First-principles data

r2SCAN+rVV10 with HSE06 band edges run on alpha-GaGeTe, F_Te, in the growth limit that most favours this defect (remark: further charges may be stable) finished: E_f(q = +1, EF = E_VBM) = 1.67 eV, E_f(q = 0, EF = E_VBM) = 1.81 eV, E_f(q = -1, EF = E_VBM) = 1.88 eV, E_f(q = -2, EF = E_VBM) = 3.39 eV, E_f(q = -3, EF = E_VBM) = 3.99 eV
hybrid DFT (HSE06) run on CsPb(CO3)F(0001) slab [P-6m2], terminated by CsF over PbCO3, from the bulk band edges finished: E_vac − E_VBM = 4.1 eV
r2SCAN with HSE06 band edges run on 21R-SiC, Vac_C, Wyckoff position 3a at (0, 0, 0.13), chemical potentials most favourable to the defect finished: E_f(q = +2, EF = E_VBM) = 0.46 eV, E_f(q = +1, EF = E_VBM) = 2.18 eV, E_f(q = 0, EF = E_VBM) = 4.26 eV, E_f(q = -1, EF = E_VBM) = 7.05 eV, E_f(q = -2, EF = E_VBM) = 9.99 eV
r2SCAN with HSE06 band edges run on Al2Sn(BO3)2F2 [I41/amd], Vac_Sn, in the growth limit that most favours this defect (remark: further charges may be stable) finished: E_f(q = -1, EF = E_VBM) = 5.13 eV, E_f(q = -2, EF = E_VBM) = 8.03 eV